Computed values

The (001) surface of YCo2In [Pmma] (21.2 Å film) was studied in r2SCAN, where its density of states within about 0.2 eV of the Fermi level equals 0.630 states/eV per atom, its spin polarisation near the Fermi level equals -15.23 % and its largest spin moment on one atom equals 1.907 μB.